rutile HfO2; DFT (r2SCAN) (remark: doubtful: it includes the strain energy of another functional's geometry); ΔE (vs. Pca21 phase): 21.07 meV per atom
cubic ZrO2 [Fm-3m]; DFT-LDA (remark: doubtful: it includes the strain energy of another functional's geometry); ΔE (vs. Pca21 phase): 18.48 meV per atom